DFT results

HSE06 ΔSCF on r2SCAN+rVV10 geometries predicts that an O atom (bonded to H and C, and to Zn of the surface; donating an H bond to O) of intact adsorbed EtOH on wurtzite ZnO(10-10) bearing 11.9 F per nm² after fluorination (adsorption density 0.75 nm⁻²) (remark: not checked against measurements; the surface is metastable, as it has a lower form) has a core-level O 1s binding-energy shift relative to O bonded to H and C in gaseous EtOH of 0.08 eV.
HSE06 ΔSCF on r2SCAN geometries predicts that an O atom (of a hydroxyl; neighbours Zn at 1.94 Å (which has 4 O), In at 2.14 Å (5 O); H at 0.976 Å; 0.98 Å from the defect) at interstitial H (charge -1; as a hydroxyl; nearest metals Zn at 2.3 Å, In at 2.5 Å, Ga at 2.8 Å, In at 3.0 Å and Zn at 3.2 Å) in In-Ga-Zn oxide (amorphous, 5:1:6 metal atomic ratio) (remark: a learned potential made the glass; it may ionize in a larger cell; metals trap two of the electrons, and in HSE06 such forms are almost never as stable as charge +1; includes a lasting rearrangement of the glass; without the cell's charged background, about 0.2 eV higher per unit of positive charge) has an O 1s BE shift vs. mean O BE of the defect-free film of 1.31 eV.
LAK ΔSCF on r2SCAN geometries gives an O atom (neighbours Ga at 1.85 Å (which has 5 O), Ga at 1.97 Å (4 O), In at 2.17 Å (5 O), In at 2.54 Å (6 O); 2.48 Å from the defect) at an O vacancy holding two H (charge 0; as two H on metals; the missing O was bonded to 2 In and 2 Ga; nearest metals Ga at 2.2 Å, Ga at 2.2 Å, In at 2.3 Å, In at 2.8 Å and In at 3.4 Å) in amorphous indium-gallium oxide (1:1 In:Ga) (remark: not checked against measurements; a learned potential made the glass) an O 1s BE shift vs. mean O BE of the defect-free film of -0.53 eV.
HSE06 ΔSCF on r2SCAN geometries predicts that the O atom (of those within 4 Å) whose 1s level changes most at an O vacancy (charge 0) in amorphous Ga2O3 (remark: not checked against measurements; a learned potential made the glass; some sites include a lasting rearrangement of the glass) has a mean O 1s binding energy of 33 sites minus that of all O atoms in the defect-free film of 0.04 eV, a lowest O 1s core-level shift among 33 sites, relative to the mean O 1s binding energy of the defect-free film of -0.94 eV, a highest of 33 site-resolved oxygen 1s binding-energy shifts, with the oxygen mean in the defect-free film taken as zero of 0.78 eV, an O 1s ΔBE spread (1σ over 33 sites) of 0.52 eV and a mean O 1s core-level binding-energy shift over the 28 sites bonded to 3 Ga (relative to the O mean in the defect-free film) of 0.07 eV.
HSE06 ΔSCF gives an O atom (bonded to 2 Si at 1.62 to 1.63 Å with an angle of 122°; 5.1 Å from the defect's centre; 4.5 Å into the amorphous Si4O5N2 from the other interface) at an O vacancy with added 2 F (charge 0; 1.5 Å into the amorphous Si4O5N2 from the interface) in a stack of Si4O5N2 on (001)-oriented Si (remark: atoms' shifts narrowly missed their lab check; one small model of the interface) an O 1s binding energy shift with respect to the same atom without the defect of -0.21 eV.
HSE06 ΔSCF gives an O atom (bonded to 1 H at 0.97 Å and 2 Hf at 2.13 to 2.23 Å; bonded to the added H; 2.2 Å into the amorphous HfO2 from the interface) at interstitial H (charge +1; 1.3 Å into the amorphous HfO2 from the interface) in a stack of amorphous SiO2 with an amorphous HfO2 overlayer (remark: atoms' shifts narrowly missed their lab check; one small model of the interface; includes a wider rearrangement of the stack) a core-level shift (CLS) of O 1s from its mean binding energy inside the pristine (defect-free) amorphous HfO2 of 2.26 eV.
r2SCAN ΔSCF gives an O atom (neighbours Zn at 1.84 Å (which has 4 O), Zn at 1.84 Å (4 O), In at 2.11 Å (4 O); H at 2.26 Å; 2.26 Å from the defect) at an O vacancy with one H 4.1 Å away (charge -1; as H on metal; the missing O was bonded to 1 In and 3 Zn; the metals nearest to the vacant site are In at 1.4 Å, Zn at 1.8 Å, Zn at 2.1 Å, Zn at 2.7 Å and Zn at 3.3 Å) in amorphous indium-zinc oxide (1:3 In:Zn) (remark: not checked against measurements; a learned potential made the glass; it may ionize in a larger cell; metals trap two of the electrons, and in HSE06 such forms are almost never as stable as charge +1; without the cell's charged background, about 0.2 eV higher per unit of positive charge) an O 1s BE shift vs. mean O BE of the defect-free film of -1.17 eV.
PBEsol ΔSCF on r2SCAN geometries gives Mg on Hf's site next to Y on Hf's site in monoclinic HfO2 (P21/c) (charge -1, atom: O with 1 O at 1.50 Å, 1 Mg at 2.08 Å, 1 Hf at 2.21 Å and 1 Y at 2.85 Å, 2.1 Å from the defect) (remark: such values missed their lab check; less sure, as charge may have moved towards the hole) an O 1s binding energy shift with respect to the corresponding site in the pristine bulk of 1.84 eV and an O 1s core-level shift with respect to the site-averaged pristine bulk value of 1.61 eV.